DFT results

crystal  symmetry  case  method  remark  result
In$_{3}$Te  Pnma  (001) surface plane, t$_{film}$ = 9.7 Å  DFT-r2SCAN  -  work function 3.95 eV
Pt$_{2}$SnBi  P$\bar{6}$m2  (11$\bar{2}$0) surface plane, t$_{film}$ = 4.2 Å  HSE12s  doubtful: it includes the strain energy of another functional's geometry  surface energy 0.64 J/m2
Sc$_{2}$HfB$_{6}$  P6/mmm  -  DFT-PBEsol  -  density of states within about 0.4 eV of the Fermi level 0.244 states/eV per atom
β1-trinickel silicide  -  Au incorporated on the Si sublattice (Au$_{\mathrm{Si}}$), on 1 of 8 sublattice sites  DFT-PBEsol  -  density of states within about 0.4 eV of the Fermi level 0.885 states/eV per atom
Pd$_{2}$CuSn  Pmmm  -  r2SCAN+rVV10  -  volume 15.2 Å³/atom
LaGaSe$_{2}$  Pm  Te incorporated on the Se sublattice (Te$_{\mathrm{Se}}$) (next to 1 Ga), dopant: Te, 4.17%  DFT-HSE06  -  lattice constant a 4.225 Å; lattice constant b 4.277 Å; lattice constant c 5.886 Å; mean distance from the doped site to its nearest neighbour 2.628 Å; change in volume per atom 0.960 %
LaSeCl  Pnma  (100) surface plane, t$_{film}$ = 18.8 Å  DFT-HSE06  -  ionization potential 6.33 eV
Mg$_{3}$PtPd$_{2}$Zn$_{3}$  P$\bar{6}$2m  -  r2SCAN+SOC  -  density of states within about 0.4 eV of the Fermi level 0.325 states/eV per atom
Na$_{6}$OTe$_{2}$  P$\bar{3}$m1  (10$\bar{1}$0) surface plane, t$_{film}$ = 5.9 Å  MS0  -  ionization potential 4.67 eV
Ga$_{3}$Al$_{3}$P$_{5}$Sb  Cm  neutral P vacancy (V$_{\mathrm{P}}$) (site 2 of 5), 36-atom supercell, elemental reference states  DFT-r2SCAN  doubtful: it includes the strain energy of another functional's geometry  formation energy 4.44 eV
ordered Hf$_{0.5}$Zr$_{0.25}$Ti$_{0.25}$N  P3m1  (11$\bar{2}$0) surface plane, t$_{film}$ = 6.2 Å  DFT-PBEsol  -  work function 3.83 eV
Ta5Nb2MoC8  C2/m  Bi substituting for Ta (site 1 of 4), 1 in 10  DFT-PBEsol  -  substitution energy 7.70 eV